crystal, symmetry, functional, site-resolved spin magnetic moment of Zr [μ_B]
zirconium chloride ZrCl3, "P63/mcm, hexagonal", rev-vdW-DF2, 0.00